Calculated properties

[DFT-r2SCAN] hexagonal Hg₄OF₆ [P6₃mc, hexagonal]: energy separation between the two highest valence bands = 0.00 eV
[r2SCAN+U] La2CoPtO6 [R-3]: abs(m_spin) on Co (SOC) = 2.55 μB